Calculations on Ir2VYSb2 (Pmn21) with DFT-r2SCAN yield a mean Bader effective charge QB of Y of 1.69 e, a mean Bader effective charge QB of V of 1.27 e, a mean Bader effective charge QB of Ir of -1.50 e and a mean Bader effective charge QB of Sb of 0.02 e. With r2SCAN+rVV10, we obtain for C10H6Cl4O2P2 (P21) a mean Bader effective charge QB of C of -0.15 e, a mean Bader effective charge QB of H of 0.10 e, a mean Bader effective charge QB of P of 3.14 e, a mean Bader effective charge QB of O of -1.47 e and a mean Bader effective charge QB of Cl of -0.61 e. With r2SCAN+rVV10, we obtain for AgGaI4O12 (P-1) a mean Bader effective charge QB of Ag of 0.75 e, a mean Bader effective charge QB of Ga of 2.08 e, a mean Bader effective charge QB of I of 2.72 e and a mean Bader effective charge QB of O of -1.14 e. With DFT-r2SCAN, we obtain for PtErAs (P63/mmc) a mean Bader effective charge QB of Er of 1.79 e, a mean Bader effective charge QB of Pt of -1.16 e and a mean Bader effective charge QB of As of -0.63 e. With DFT-r2SCAN, we obtain for Zr2InBa3O9 (P-3m1) a mean Bader effective charge QB of Ba of 1.59 e, a mean Bader effective charge QB of In of 1.97 e, a mean Bader effective charge QB of Zr of 2.63 e and a mean Bader effective charge QB of O of -1.33 e. With DFT-r2SCAN, we obtain for IrNi14Cr (Amm2) a mean Bader effective charge QB of Cr of 0.88 e, a mean Bader effective charge QB of Ni of -0.01 e and a mean Bader effective charge QB of Ir of -0.76 e. Calculations on Ca2FeB2O6 (C2/m) with r2SCAN+U yield a mean Bader effective charge QB of Ca of 1.63 e, a mean Bader effective charge QB of Fe of 1.51 e, a mean Bader effective charge QB of B of 2.39 e and a mean Bader effective charge QB of O of -1.59 e. With DFT-r2SCAN, we obtain for CsCl-type TlLa a mean Bader effective charge QB of La of 1.25 e and a mean Bader effective charge QB of Tl of -1.25 e. With r2SCAN+rVV10, we obtain for NpCuTlSe3 (Cmcm) a mean Bader effective charge QB of Tl of 0.62 e, a mean Bader effective charge QB of Cu of 0.33 e, a mean Bader effective charge QB of Np of 1.85 e and a mean Bader effective charge QB of Se of -0.93 e. Calculations on C12H16CoN2O6 (C2/c) with r2SCAN+rVV10 yield a mean Bader effective charge QB of N of -1.33 e, a mean Bader effective charge QB of H of 0.22 e, a mean Bader effective charge QB of Co of 1.43 e, a mean Bader effective charge QB of C of 0.45 e and a mean Bader effective charge QB of O of -1.27 e. Calculations on Tl-1212 Cu2YBa2TlO7 with r2SCAN+U yield a mean Bader effective charge QB of Tl of 1.37 e, a mean Bader effective charge QB of Ba of 1.56 e, a mean Bader effective charge QB of Y of 2.24 e, a mean Bader effective charge QB of Cu of 1.09 e and a mean Bader effective charge QB of O of -1.27 e. With DFT-r2SCAN, we obtain for Nb6InTe8 (P-6) a mean Bader effective charge QB of In of 0.48 e, a mean Bader effective charge QB of Nb of 0.97 e and a mean Bader effective charge QB of Te of -0.79 e.